{"compound": "Hf₃S₂SeTe₃", "space_group": "R3", "system": "two-dimensional crystal, layer count 2", "method": "HSE06+D3(BJ)", "calculated smallest direct gap [eV]": 1.228}